Simulation summary

## WSe3 (tungsten triselenide) [Pm-3m, no. 221], (001)-plane biaxial strain: +1.6%
SOGGA11 results
volume per atom: 31.0 Å3/atom

## ZrAuCuIn [F-43m, no. 216]
HSE06 results
minimum optical phonon frequency ω_min at the Γ point (imaginary modes negative): 104.4 cm⁻¹